First-principles data

* BaBe(PO4)F (Cc): G0W0 from r²SCAN offset of the lowest direct bandgap above the fundamental bandgap in one-shot GW before excitonic corrections 0.24 eV
* YTa7O19 (P-6c2): G0W0 from r²SCAN offset of the lowest direct bandgap above the fundamental bandgap in one-shot GW before excitonic corrections 0.00 eV